L12 Pt3Sn (#221), Ni substituting for Sn (NiSn), 1 in 8 by LDA (remark: doubtful) => total magnetization of the cell 0.000 μB
MgSc2GeO6 (R3), Sb substituting for Ge, 14.3% Sb by GAM => total magnetization of the cell 0.999 μB, maximum spin magnetic moment on a single atom 0.253 μB
BaAg2SiSTe3 (#1), Bi substituting for Te (BiTe) (site 3 of 3), 5.56% Bi by r2SCAN50 => total magnetization of the cell 1 μB, maximum spin magnetic moment on a single atom 0.294 μB
gadolinium orthotantalate (GdTaO4) (#13), La substituting for Ta (LaTa), 1 in 4 by PBEsol+SOC (remark: doubtful) => total magnetization of the cell 25.83 μB, maximum spin magnetic moment on a single atom 6.721 μB, largest single-atom μ_orb (magnitude) 0.014 μB
Na3Ca2TaO6 (Fddd), N substituting for O (site 1 of 2), 1 in 12 by r2SCAN+rVV10 => total magnetization of the cell 1 μB, maximum spin magnetic moment on a single atom 0.692 μB
MgCd2S2Se (#44), As substituting for Se (AsSe), 1 in 5 by LDA => total magnetization of the cell 0.995 μB, maximum spin magnetic moment on a single atom 0.232 μB
YHBrI, neutral H vacancy (VH) in a sheet, 36-atom cell by PBEsol => total magnetization of the cell 1 μB
Li6PO5Br (F-43m), neutral Li interstitial, 52-atom cell by PBEsol (remark: doubtful) => total magnetization of the cell 0.372 μB, maximum spin magnetic moment on a single atom 0.004 μB
silicon(IV) oxide (SiO2) (#19), Be substituting for Si (BeSi) (site 2 of 2), 12.5% Be by PBEsol (remark: doubtful: it relaxed to a cell whose proportions differ from the given one's by over 8%) => total magnetization of the cell 2 μB, maximum spin magnetic moment on a single atom 0.399 μB
Ca2CoPt3Si4 (#115), neutral antisite Co on the Pt sublattice (CoPt) (5-fold site), 30-atom cell by PBEsol (remark: doubtful) => total magnetization of the cell 1.191 μB
MgV2O4 (#141), Al substituting for vanadium (Al_{V}), 1 in 8 by HSE06 => total magnetization of the cell 2 μB, maximum spin magnetic moment on a single atom 1.632 μB
Sb4Te3 (#166), Mn substituting for Sb (MnSb) (site 4 of 4), 3.12% Mn by r2SCAN+rVV10 (remark: doubtful: the moment doesn't fit the electron count, so bands are partly filled on this k-mesh) => total magnetization of the cell 4.937 μB, maximum spin magnetic moment on a single atom 4.516 μB
tetragonal scheelite bismuth vanadium tetraoxide, Cr substituting for vanadium (Cr_{V}), 1 in 4 by SCAN+rVV10 => total magnetization of the cell 1 μB, maximum spin magnetic moment on a single atom 0.945 μB
InGa2Al5P8 (#6), neutral P vacancy (VP) (site 6 of 8), 32-atom cell by WC (remark: doubtful: the moment doesn't fit the electron count, so bands are partly filled on this k-mesh) => total magnetization of the cell 0.778 μB, maximum spin magnetic moment on a single atom 0.154 μB
Ba2HfS4 (P21/m), P substituting for S (site 1 of 3), 1 in 16 by PBEsol => total magnetization of the cell 1 μB, maximum spin magnetic moment on a single atom 0.431 μB
KScIn2Br6 (R3), neutral Br vacancy (site 1 of 2), 30-atom cell by LDA (remark: doubtful: the moment doesn't fit the electron count, so bands are partly filled on this k-mesh) => total magnetization of the cell 0.580 μB, maximum spin magnetic moment on a single atom 0.098 μB
indium gallium zinc oxide (InGaZnO4) (#63), Mg substituting for In (MgIn), 1 in 4 by HSE06 (remark: doubtful) => total magnetization of the cell 1 μB
Sc2VO5 (#82), In substituting for vanadium (In_{V}) (4-fold site), 1 in 5 by r2SCAN+rVV10 => total magnetization of the cell 3 μB, maximum spin magnetic moment on a single atom 0.627 μB
AuRhO2 (#194), neutral antisite Au on the Rh sublattice (AuRh), 32-atom cell by PBEsol (remark: doubtful) => total magnetization of the cell 0.500 μB, maximum spin magnetic moment on a single atom 0.174 μB
Rb2PdH6 (#225), Sr substituting for Rb (SrRb), 1 in 8 by AM05 (remark: doubtful) => total magnetization of the cell 0.001 μB, maximum spin magnetic moment on a single atom 0.000 μB
CsKIn2I4 (#10), neutral In vacancy (VIn) (site 2 of 2), 32-atom cell by r2SCAN => total magnetization of the cell 1 μB, maximum spin magnetic moment on a single atom 0.172 μB
Zr2TiVS8 (P-3m1), Se substituting for S (site 1 of 4), 1 in 24 by LDA => total magnetization of the cell 3.035 μB, maximum spin magnetic moment on a single atom 1.031 μB
K2P3 (Fmmm), neutral P interstitial, 30-atom cell by LDA (remark: doubtful) => total magnetization of the cell 0.102 μB, maximum spin magnetic moment on a single atom 0.026 μB
Mn3AlTe6 (#1), Sb substituting for Te (SbTe) (next to 5 Mn), 1 in 18 by HSE03 => total magnetization of the cell 35.17 μB, maximum spin magnetic moment on a single atom 4.247 μB